DFT results

Calculations on the hafnium tungsten nitride HfW₂N₄ [Pnnm] with r2SCAN meta-GGA yield a formation energy of -1.10 eV atom⁻¹.
With HSE06+D3, we obtain for SiAs [R3m] a net magnetic moment μ of 0.00 μB per atom.
With r2SCAN meta-GGA, we obtain for Fe₅Al₃ intermetallic [Im3̄m] a net magnetic moment μ of 1.50 μB per atom.
Calculations on Ga₅Al₃SiO₁₄(010) surface [Cm] with r2SCAN meta-GGA yield a surface energy of 1.76 J m-2.